DFT results

* Zr2Te (C2/m), neutral Zr monovacancy (V_Zr) (next to 5 Te and 8 Zr), cell size N_atoms = 36: hybrid DFT (HSE06) density of states within about 0.4 eV of the Fermi level 0.526 states/eV per atom
* Ba2Nb5O9 (P4/mmm), Ba-site Hf (Hf_Ba), sublattice concentration 1/4: mBEEF density of states within about 0.4 eV of the Fermi level 0.256 states/eV per atom
* Hf2Ni3CuAl2 (P3m1), neutral Al monovacancy (V_Al) (next to 6 Ni), cell size N_atoms = 32: WC density of states within about 0.4 eV of the Fermi level 0.574 states/eV per atom
* NaSr2Ta3O9 (P-3m1), neutral Sr-on-Ta antisite defect (Sr_Ta) (site 1 of 2), cell size N_atoms = 45: MS0 (remark: doubtful: the average over energy may be far from the value at the Fermi level itself, and can even change the other way) density of states within about 0.4 eV of the Fermi level 0.134 states/eV per atom